DFT results

Within TPSS, the (010) surface of Cd2HgS2Te in Imm2 (12.9 Å film) is found to have an ionization energy of 5.04 eV.
Within PBEsol, a (11-20)-oriented Sc<sub>2</sub>SeS surface in P6<sub>3</sub>/mmc (9.2 Å slab) is found to have a surface formation energy of 1.20 J m-2.
Within HSE06, a neutral B interstitial in BaAgZn2 in R-3m (32-atom cell) is found to have a density of states within about 0.4 eV of the Fermi energy of 0.480 states/eV per atom.
Within rev-vdW-DF2, a 2D sheet of HfSnSe<sub>4</sub> in P2<sub>1</sub>/m (1 monolayer) is found to have an E<sub>vac</sub> − E<sub>CBM</sub> of 5.40 eV.
Within HISS+SOC, the (11-20) surface of SrIn2SnO6 in R-3 (5.5 Å film) is found to have a computed minimum direct band gap of 4.079 eV.
CoNi4Si10 in I4/m was studied in OFR2, where its computed band gap equals 0.00 eV.
Within r2SCAN, Sc2Co2Si in C2/c is found to have a length of lattice vector a of 8.764 Å, a unit-cell parameter b of 5.019 Å, a unit-cell edge length c of 7.012 Å, a density ρ of 5.218 g/cm3, a ⟨d<sub>NN</sub>⟩ of 2.453 Å and an angle β between the conventional lattice vectors a and c of 103.2 deg.
Within PBEsol, the (11-20) surface of Co5Cu2 in R-3m (4.9 Å film) is found to have a density of states within about 0.2 eV of the Fermi energy of 0.955 states/eV per atom, a near-E<sub>F</sub> spin polarization of -60.48 % and a max. atomic spin moment m<sub>s</sub> of 1.847 μ_B.
Within r2SCAN+SOC, a lead substitutional on boron (site 2 of 5) in magnesium heptaboride (MgB<sub>7</sub>) in C2/m (site fraction 1/56) is found to have a substitution energy of 7.10 eV.
Within r2SCAN0, a potassium substitutional on calcium in CsCaP in P4/nmm (site fraction 1/8) is found to have a computed widest DOS gap near the Fermi level E<sub>F</sub> of 2.117 eV, a computed E<sub>LUMO</sub> − E<sub>HOMO</sub> of 0.000 eV, a total spin moment m<sub>s</sub> of the cell of 1 μ_B and a max. atomic spin moment m<sub>s</sub> of 0.190 μ_B.
Within PBEsol, a platinum substitutional on titanium (12-fold site) in Ti<sub>5</sub>Se<sub>4</sub> in I4/m (site fraction 1/15) is found to have a substitution energy of 0.27 eV.
A neutral missing vanadium atom in a sheet of oxovanadium(V) phosphate (VPO<sub>5</sub>) (supercell size: 28 atoms) was studied in HSE06, where its out-of-plane distance between the outermost atoms equals 2.216 Å and its maximum atomic displacement in the host lattice equals 1.561 Å.
Within PET-MAD-S 1.6 (machine-learned potential), Ga2Al6As6BiSb in Cm is found to have a bulk modulus B<sub>0</sub> of 61 GPa.
Within r2SCAN-L, a (100)-oriented Tl<sub>5</sub>Br<sub>4</sub>I surface in C2/m (13.5 Å slab) is found to have an ionization energy of 5.46 eV.
Within LAK, La<sub>3</sub>AgO<sub>6</sub> in P2/m is found to have a computed widest DOS gap near the Fermi level E<sub>F</sub> of 2.102 eV and a computed E<sub>LUMO</sub> − E<sub>HOMO</sub> of 1.488 eV.
Within HSE06, a (100)-oriented LaPd<sub>2</sub>SbP surface in P4/nmm (8.9 Å slab) is found to have a work function φ of 4.17 eV.
Within r2SCAN, Ru<sub>5</sub>Rh in C2/m is found to have a density of states within about 0.4 eV of the Fermi energy of 0.856 states/eV per atom.
a (100)-oriented Mg<sub>2</sub>CdZn<sub>2</sub>Se<sub>5</sub> surface in I-4m2 (4.1 Å slab) was studied in HISS, where its E<sub>vac</sub> − E<sub>CBM</sub> equals 3.16 eV.
Ag<sub>8</sub>Al in I4/mmm was studied in r2SCAN+SOC, where its computed band gap equals 0.00 eV.
The (100) surface of Sr4SbTe2Cl in I4/mmm (16.3 Å film) was studied in r2SCAN, where its ionization energy equals 3.75 eV.
A neutral Se-on-Pb antisite in PbSe2 in Pnnm (24-atom cell) was studied in HSE06, where its computed widest DOS gap near the Fermi level E<sub>F</sub> equals 0.250 eV and its computed E<sub>LUMO</sub> − E<sub>HOMO</sub> equals 0.250 eV.
A tin substitutional on aluminum (site 1 of 4) in CuAl<sub>3</sub> in R-3m (site fraction 1/24) was studied in PET-OMAD-S (machine-learned potential), where its substitution energy equals 0.80 eV.
Within PBEsol, MnFeB<sub>3</sub> in Cmcm is found to have a magnetization M of 0.54 μB per atom.
Within PBEsol, a tantalum substitutional on zirconium in rock-salt zirconium(III) nitride (site fraction 1/27) is found to have a substitution energy of 1.76 eV.
Within HSEsol, the (100) surface of RbNaSe in P4/nmm (4.8 Å film) is found to have an ionization energy of 3.23 eV.
Within CAM-B3LYP, Ba<sub>2</sub>Ge<sub>2</sub>AsP<sub>3</sub> in C2 is found to have a computed band gap of 3.45 eV.
Within PBEsol, Pb<sub>2</sub>Cd<sub>2</sub>SnSe<sub>5</sub> in R-3m (remark: without LO-TO splitting) is found to have a top zone-centre optical mode of 154 1/cm.
ZrTi3Fe2As3 in Amm2 was studied in PET-OMat-S (machine-learned potential), where its bulk modulus B<sub>0</sub> equals 137 GPa.
Within HSE06, a (111)-cut slab of La<sub>6</sub>CSb<sub>2</sub> (thickness t ≈ 12 Å (ordered-cell indices)) is found to have a work function φ of 2.87 eV.
Within TM, neutral titanium on the indium site in Ti<sub>2</sub>Ir<sub>2</sub>In in P4/mbm (30-site supercell, all Δμ = 0 relative to the elemental phases) (remark: doubtful: it includes the strain energy of another functional's geometry) is found to have a ΔE<sub>f</sub> of 0.06 eV.
The (010) surface of Ca2NiC2 in P-3m1 (8.9 Å film) was studied in HSE06 (remark: doubtful: it includes the strain energy of another functional's geometry), where its surface formation energy equals 0.61 J m-2.
Within r2SCAN, a (110)-oriented CrMn<sub>2</sub>Ni surface in P4/mmm (4.1 Å slab) (remark: doubtful) is found to have a magnetization M of 1.09 μB per atom.